Relaxed structures from a DFT study of these cases:
- atomic P on the Mo(110) surface; 1.8 P atoms/nm²
- subsurface interstitial P under the Mo(110) surface; 1.8 P atoms/nm²
- inward diffusion of P at the Mo(110) surface; 1.8 P atoms/nm²
- outward diffusion of P at the Mo(110) surface; 1.8 P atoms/nm²
- the transition state for diffusion of P into the Mo(110) surface; 1.8 P atoms/nm²

They can include metastable forms, forms that only their symmetry keeps from distorting, and reference structures, such as a clean host or a free molecule. Many lattices were held, and may come from another functional. Learned potentials proposed many of the starting structures, and made any amorphous part.

A slab (48 Mo and 1 P atoms), relaxed in rev-vdW-DF2 with the first 16 atoms held:
49
Lattice="7.7127 0 0 -2.5709 7.2716 0 0 0 24.6" pbc="T T F"
Mo 0 0 5.5
Mo 2.571 0.909 5.5
Mo 5.142 1.818 5.5
Mo 0 2.727 5.5
Mo 2.571 3.636 5.5
Mo 5.142 4.545 5.5
Mo 0 5.454 5.5
Mo 2.571 6.363 5.5
Mo 3.856 0 7.727
Mo 6.427 0.909 7.727
Mo 1.286 1.818 7.727
Mo 3.856 2.727 7.727
Mo -1.286 3.636 7.727
Mo 1.286 4.545 7.727
Mo 3.856 5.454 7.727
Mo -1.286 6.363 7.727
Mo 0 0 9.952
Mo 2.57 0.908 9.962
Mo 5.142 1.818 9.955
Mo 0 2.725 9.962
Mo 2.571 3.635 9.954
Mo 5.142 4.546 9.962
Mo 0 5.453 9.955
Mo 2.572 6.363 9.962
Mo 3.856 -0.001 12.173
Mo 6.426 0.909 12.195
Mo 1.284 1.816 12.19
Mo 3.857 2.726 12.189
Mo -1.286 3.635 12.173
Mo 1.284 4.545 12.189
Mo 3.857 5.454 12.19
Mo -1.285 6.361 12.195
Mo 2.576 0.915 14.441
Mo 5.164 1.801 14.386
Mo 0.005 2.733 14.441
Mo 2.571 3.635 14.419
Mo 5.136 4.537 14.441
Mo -0.023 5.469 14.386
Mo 2.565 6.354 14.441
Mo -2.571 7.271 14.452
Mo 6.428 0.907 16.553
Mo 1.307 1.849 16.64
Mo 3.923 2.678 16.563
Mo 6.427 3.635 16.551
Mo 1.217 4.592 16.562
Mo 3.833 5.421 16.64
Mo -1.287 6.363 16.553
Mo 1.285 7.271 16.551
P 2.571 3.636 18.278

A slab (48 Mo and 1 P atoms), relaxed in rev-vdW-DF2 with the first 16 atoms held:
49
Lattice="7.7127 0 0 -2.5709 7.2716 0 0 0 24.6" pbc="T T F"
Mo 0 0 5.5
Mo 2.571 0.909 5.5
Mo 5.142 1.818 5.5
Mo 0 2.727 5.5
Mo 2.571 3.636 5.5
Mo 5.142 4.545 5.5
Mo 0 5.454 5.5
Mo 2.571 6.363 5.5
Mo 3.856 0 7.727
Mo 6.427 0.909 7.727
Mo 1.286 1.818 7.727
Mo 3.856 2.727 7.727
Mo -1.286 3.636 7.727
Mo 1.286 4.545 7.727
Mo 3.856 5.454 7.727
Mo -1.286 6.363 7.727
Mo 0.002 5.456 9.949
Mo 0 0.001 9.963
Mo 2.569 0.907 9.959
Mo 5.142 1.818 9.958
Mo -0.002 2.729 9.956
Mo 2.572 3.636 9.963
Mo 5.144 4.544 9.956
Mo 2.57 6.36 9.959
Mo 6.434 0.907 12.179
Mo 1.291 1.816 12.177
Mo 3.852 2.732 12.179
Mo -1.28 3.643 12.188
Mo 1.29 4.541 12.191
Mo 3.853 5.459 12.177
Mo -1.29 6.366 12.191
Mo 1.284 7.269 12.192
Mo 5.156 1.838 14.369
Mo 0.014 2.701 14.436
Mo 2.546 3.654 14.397
Mo 5.113 4.549 14.436
Mo -0.01 5.44 14.423
Mo -2.545 7.254 14.397
Mo 2.584 0.91 14.454
Mo 2.568 6.376 14.454
Mo 6.404 0.913 16.549
Mo 3.868 2.706 16.549
Mo 1.254 4.512 16.527
Mo -1.306 6.322 16.527
Mo 1.273 1.806 16.589
Mo 6.408 3.609 16.627
Mo 3.849 5.438 16.589
P 1.179 7.122 16.606
Mo 4.78 1.306 18.247

A slab (48 Mo and 1 P atoms), relaxed in rev-vdW-DF2 with the first 16 atoms held:
49
Lattice="7.7127 0 0 -2.5709 7.2716 0 0 0 24.6" pbc="T T F"
Mo 0 0 5.5
Mo 2.571 0.909 5.5
Mo 5.142 1.818 5.5
Mo 0 2.727 5.5
Mo 2.571 3.636 5.5
Mo 5.142 4.545 5.5
Mo 0 5.454 5.5
Mo 2.571 6.363 5.5
Mo 3.856 0 7.727
Mo 6.427 0.909 7.727
Mo 1.286 1.818 7.727
Mo 3.856 2.727 7.727
Mo -1.286 3.636 7.727
Mo 1.286 4.545 7.727
Mo 3.856 5.454 7.727
Mo -1.286 6.363 7.727
Mo 2.57 0.908 9.942
Mo -0.011 2.734 9.943
Mo 2.581 6.355 9.943
Mo 5.143 1.822 9.959
Mo 2.574 3.638 9.958
Mo 5.142 4.546 9.98
Mo -0.002 5.452 9.959
Mo 5.141 7.269 9.958
Mo 1.263 1.833 12.129
Mo 1.306 7.256 12.129
Mo 6.426 0.908 12.196
Mo 3.879 2.757 12.186
Mo -1.272 3.629 12.207
Mo 1.285 4.544 12.196
Mo 3.845 5.465 12.206
Mo -1.306 6.332 12.196
P 2.568 0.905 13.908
Mo 0.076 2.67 14.411
Mo 2.486 6.42 14.415
Mo 5.082 1.845 14.466
Mo 2.617 3.589 14.456
Mo 5.14 4.545 14.464
Mo -0.039 5.5 14.49
Mo -2.513 7.25 14.479
Mo 2.561 0.918 16.214
Mo -0.955 3.403 16.604
Mo 3.511 5.7 16.602
Mo 5.166 0.871 16.87
Mo -0.017 0.964 16.893
Mo 4.218 3.257 16.852
Mo 1.647 3.366 16.852
Mo -1.665 5.845 16.866
Mo 0.891 5.78 16.908

A slab (48 Mo and 1 P atoms), relaxed in rev-vdW-DF2 with the first 16 atoms held:
49
Lattice="7.7127 0 0 -2.5709 7.2716 0 0 0 24.6" pbc="T T F"
Mo 0 0 5.5
Mo 2.571 0.909 5.5
Mo 5.142 1.818 5.5
Mo 0 2.727 5.5
Mo 2.571 3.636 5.5
Mo 5.142 4.545 5.5
Mo 0 5.454 5.5
Mo 2.571 6.363 5.5
Mo 3.856 0 7.727
Mo 6.427 0.909 7.727
Mo 1.286 1.818 7.727
Mo 3.856 2.727 7.727
Mo -1.286 3.636 7.727
Mo 1.286 4.545 7.727
Mo 3.856 5.454 7.727
Mo -1.286 6.363 7.727
Mo 5.136 4.549 9.947
Mo 2.576 0.905 9.961
Mo 5.141 1.821 9.955
Mo 0.001 2.726 9.974
Mo 2.574 3.634 9.953
Mo -0.003 5.454 9.955
Mo 2.567 6.366 9.959
Mo -2.568 7.27 9.953
Mo 6.428 0.916 12.185
Mo 1.285 1.818 12.165
Mo 3.859 2.727 12.185
Mo -1.285 3.636 12.165
Mo 1.279 4.541 12.185
Mo 3.859 5.452 12.184
Mo -1.285 6.36 12.185
Mo 1.3 7.262 12.181
P 2.648 6.307 14.3
Mo -0.006 0.026 14.411
Mo 2.55 0.923 14.372
Mo 5.149 1.826 14.41
Mo -0.036 2.752 14.379
Mo 2.544 3.633 14.412
Mo 5.143 4.544 14.417
Mo -0.005 5.444 14.41
Mo 6.439 0.935 16.516
Mo 1.265 4.525 16.516
Mo 3.845 5.462 16.469
Mo 1.298 7.263 16.474
Mo 1.286 1.817 16.593
Mo 3.862 2.746 16.623
Mo -1.269 3.624 16.574
Mo -1.302 6.351 16.623
Mo 2.643 0.859 18.321

A slab (48 Mo and 1 P atoms), relaxed in rev-vdW-DF2 with the first 16 atoms held:
49
Lattice="7.7127 0 0 -2.5709 7.2716 0 0 0 24.6" pbc="T T F"
Mo 0 0 5.5
Mo 2.571 0.909 5.5
Mo 5.142 1.818 5.5
Mo 0 2.727 5.5
Mo 2.571 3.636 5.5
Mo 5.142 4.545 5.5
Mo 0 5.454 5.5
Mo 2.571 6.363 5.5
Mo 3.856 0 7.727
Mo 6.427 0.909 7.727
Mo 1.286 1.818 7.727
Mo 3.856 2.727 7.727
Mo -1.286 3.636 7.727
Mo 1.286 4.545 7.727
Mo 3.856 5.454 7.727
Mo -1.286 6.363 7.727
Mo 0.011 2.719 9.943
Mo 5.143 4.545 9.942
Mo 2.56 6.37 9.943
Mo 0.003 0.002 9.959
Mo 2.571 0.908 9.981
Mo 5.139 1.816 9.959
Mo 2.57 3.633 9.959
Mo 0.001 5.457 9.959
Mo -1.263 3.62 12.13
Mo 3.835 5.469 12.129
Mo 6.429 0.909 12.196
Mo 1.273 1.826 12.207
Mo 3.835 2.695 12.189
Mo 1.286 4.545 12.196
Mo -1.263 6.393 12.193
Mo 1.297 7.262 12.207
P 5.142 4.545 13.907
Mo -0.081 2.786 14.414
Mo 2.653 6.307 14.412
Mo 2.572 0.909 14.465
Mo 5.097 1.865 14.466
Mo 2.633 3.609 14.465
Mo -0.057 5.477 14.479
Mo -2.528 7.223 14.478
Mo 5.142 4.545 16.213
Mo 0.947 2.057 16.601
Mo 1.627 7.031 16.604
Mo 6.053 2.107 16.873
Mo 3.488 2.202 16.856
Mo 0.013 4.498 16.895
Mo 2.54 4.59 16.869
Mo -0.913 6.886 16.861
Mo 4.238 6.965 16.891

A slab (48 Mo and 1 P atoms), relaxed in rev-vdW-DF2 with the first 16 atoms held:
49
Lattice="7.7127 0 0 -2.5709 7.2716 0 0 0 24.6" pbc="T T F"
Mo 0 0 5.5
Mo 2.571 0.909 5.5
Mo 5.142 1.818 5.5
Mo 0 2.727 5.5
Mo 2.571 3.636 5.5
Mo 5.142 4.545 5.5
Mo 0 5.454 5.5
Mo 2.571 6.363 5.5
Mo 3.856 0 7.727
Mo 6.427 0.909 7.727
Mo 1.286 1.818 7.727
Mo 3.856 2.727 7.727
Mo -1.286 3.636 7.727
Mo 1.286 4.545 7.727
Mo 3.856 5.454 7.727
Mo -1.286 6.363 7.727
Mo 5.152 1.811 9.943
Mo 2.571 3.636 9.942
Mo -0.011 5.462 9.942
Mo 7.712 -0.001 9.98
Mo 2.568 0.907 9.959
Mo -0.001 2.724 9.958
Mo 5.143 4.548 9.959
Mo 2.573 6.365 9.959
Mo 3.878 2.712 12.129
Mo 1.263 4.561 12.129
Mo 3.857 0.001 12.196
Mo 6.414 0.917 12.206
Mo 1.264 1.786 12.188
Mo -1.285 3.636 12.196
Mo 3.878 5.483 12.194
Mo -1.274 6.353 12.207
P 2.573 3.638 13.908
Mo 5.059 1.879 14.414
Mo 0.078 5.401 14.411
Mo 7.711 0.002 14.465
Mo 2.526 0.956 14.47
Mo 0.06 2.7 14.459
Mo 5.085 4.567 14.486
Mo 2.611 6.316 14.474
Mo 2.556 3.644 16.214
Mo 6.078 1.154 16.602
Mo -0.956 6.129 16.604
Mo 3.468 1.209 16.877
Mo 0.904 1.3 16.855
Mo 5.135 3.597 16.902
Mo -0.05 3.688 16.861
Mo 4.216 5.985 16.863
Mo 1.653 6.065 16.886

A slab (48 Mo and 1 P atoms), relaxed in rev-vdW-DF2 with the first 16 atoms held:
49
Lattice="7.7127 0 0 -2.5709 7.2716 0 0 0 24.6" pbc="T T F"
Mo 0 0 5.5
Mo 2.571 0.909 5.5
Mo 5.142 1.818 5.5
Mo 0 2.727 5.5
Mo 2.571 3.636 5.5
Mo 5.142 4.545 5.5
Mo 0 5.454 5.5
Mo 2.571 6.363 5.5
Mo 3.856 0 7.727
Mo 6.427 0.909 7.727
Mo 1.286 1.818 7.727
Mo 3.856 2.727 7.727
Mo -1.286 3.636 7.727
Mo 1.286 4.545 7.727
Mo 3.856 5.454 7.727
Mo -1.286 6.363 7.727
Mo 5.14 7.269 9.948
Mo 2.568 0.91 9.956
Mo 5.14 1.818 9.963
Mo 0.002 2.725 9.956
Mo 2.571 3.636 9.956
Mo 5.143 4.547 9.959
Mo 0 5.452 9.963
Mo 2.572 6.365 9.959
Mo 6.423 0.912 12.19
Mo 1.28 1.81 12.188
Mo 3.86 2.722 12.179
Mo 6.421 3.637 12.177
Mo 1.28 4.547 12.179
Mo 3.858 5.456 12.193
Mo -1.281 6.359 12.19
Mo 1.289 7.267 12.177
Mo 0.01 0.014 14.423
Mo 2.599 0.904 14.434
Mo 5.167 1.8 14.396
Mo -0.014 2.752 14.434
Mo 2.556 3.615 14.368
Mo -0.026 5.471 14.396
Mo 5.128 4.543 14.454
Mo 2.574 6.349 14.454
Mo 6.461 0.941 16.526
Mo 3.846 2.746 16.546
Mo 1.307 4.541 16.546
Mo -1.266 6.405 16.527
Mo 3.863 0.017 16.586
Mo 1.304 1.845 16.628
Mo -1.271 3.648 16.586
P 3.96 5.6 16.614
Mo 2.925 4.137 18.248

A slab (48 Mo and 1 P atoms), relaxed in rev-vdW-DF2 with the first 16 atoms held:
49
Lattice="7.7127 0 0 -2.5709 7.2716 0 0 0 24.6" pbc="T T F"
Mo 0 0 5.5
Mo 2.571 0.909 5.5
Mo 5.142 1.818 5.5
Mo 0 2.727 5.5
Mo 2.571 3.636 5.5
Mo 5.142 4.545 5.5
Mo 0 5.454 5.5
Mo 2.571 6.363 5.5
Mo 3.856 0 7.727
Mo 6.427 0.909 7.727
Mo 1.286 1.818 7.727
Mo 3.856 2.727 7.727
Mo -1.286 3.636 7.727
Mo 1.286 4.545 7.727
Mo 3.856 5.454 7.727
Mo -1.286 6.363 7.727
Mo 5.149 4.54 9.944
Mo 2.564 6.368 9.944
Mo 0.001 0.001 9.969
Mo 2.563 0.915 9.962
Mo 5.142 1.818 9.954
Mo 0.008 2.721 9.962
Mo 2.57 3.635 9.969
Mo 0 5.454 9.954
Mo 3.823 0.024 12.139
Mo -1.252 3.612 12.139
Mo 3.856 5.454 12.135
Mo 6.42 0.92 12.206
Mo 1.285 1.818 12.191
Mo 3.863 2.716 12.206
Mo 1.273 4.548 12.206
Mo -1.273 6.36 12.206
P 3.856 5.454 14.449
Mo 0.038 0.054 14.507
Mo 2.496 0.962 14.489
Mo 5.141 1.818 14.502
Mo 0.074 2.674 14.489
Mo 2.533 3.582 14.507
Mo 0 5.454 14.502
Mo 5.618 4.208 14.582
Mo 2.095 6.699 14.581
Mo 3.841 2.7 16.65
Mo -1.265 6.387 16.65
Mo 6.443 0.936 16.65
Mo 1.265 4.521 16.65
Mo 3.856 5.454 16.745
Mo 1.285 1.818 16.756
Mo 3.797 0.041 16.887
Mo -1.227 3.594 16.887

A slab (48 Mo and 1 P atoms), relaxed in rev-vdW-DF2 with the first 16 atoms held:
49
Lattice="7.7127 0 0 -2.5709 7.2716 0 0 0 24.6" pbc="T T F"
Mo 0 0 5.5
Mo 2.571 0.909 5.5
Mo 5.142 1.818 5.5
Mo 0 2.727 5.5
Mo 2.571 3.636 5.5
Mo 5.142 4.545 5.5
Mo 0 5.454 5.5
Mo 2.571 6.363 5.5
Mo 3.856 0 7.727
Mo 6.427 0.909 7.727
Mo 1.286 1.818 7.727
Mo 3.856 2.727 7.727
Mo -1.286 3.636 7.727
Mo 1.286 4.545 7.727
Mo 3.856 5.454 7.727
Mo -1.286 6.363 7.727
Mo 2.57 0.907 9.947
Mo -0.043 2.757 9.906
Mo 2.614 6.332 9.906
Mo 7.703 0.004 9.983
Mo 5.152 1.813 9.983
Mo 2.563 3.643 9.982
Mo 5.143 4.546 9.971
Mo 0.008 5.446 9.984
Mo 0.819 2.141 12.246
Mo 1.746 6.939 12.246
P 2.575 0.915 12.303
Mo 6.423 0.908 12.268
Mo 3.899 2.787 12.273
Mo 6.357 3.689 12.262
Mo 1.286 4.54 12.268
Mo 3.929 5.405 12.262
Mo -1.322 6.31 12.271
Mo 7.702 0.004 14.572
Mo 2.569 0.909 14.643
Mo 5.153 1.815 14.573
Mo -0.034 2.753 14.642
Mo 2.564 3.646 14.574
Mo 5.143 4.546 14.574
Mo 0.008 5.444 14.572
Mo 2.607 6.339 14.642
Mo 6.426 0.91 16.719
Mo 1.278 1.824 16.745
Mo 3.852 2.72 16.702
Mo 6.413 3.645 16.714
Mo 1.287 4.545 16.718
Mo 3.87 5.444 16.714
Mo -1.28 6.371 16.7
Mo 1.293 7.268 16.745
